{"compound": "an O vacancy with 2 N in place of 2 O beside it near the interface of amorphous Al2O3 on amorphous InGaZnO4", "system": "0.4 Å into the amorphous Al2O3 from interface 2", "method": "TASK", "remark": "one site in one model; a metastable level in HSE06; the defect moves or rebonds away from this site; includes a wider rearrangement of the stack; an unsure charge correction; the same calculation in HSE06 missed its lab check", "(+2/+1) charge transition level above the VBM of amorphous InGaZnO4 [eV]": 2.01}
{"compound": "interstitial H near the interface of amorphous HfO2 on amorphous InGaZnO4", "system": "3.7 Å into the amorphous HfO2 from interface 2, bonded to 1 O at charge +1, bonded to 2 Hf at charge -1", "method": "TASK", "remark": "one site in one model; one charge is only metastable; its depth differs with its charge; the same calculation in HSE06 missed its lab check", "(+1/-1) charge transition level above the VBM of amorphous InGaZnO4 [eV]": 3.08}
{"compound": "near-interface O vacancy with incorporated NH in model 2 of the a-SiO2/a-InGaZnO4 stack", "system": "1.2 Å into the amorphous InGaZnO4 from interface 1", "method": "HISS", "remark": "one site in one model; the same calculation in HSE06 missed its lab check", "(+1/0) charge transition level above the VBM of amorphous InGaZnO4 [eV]": 1.05}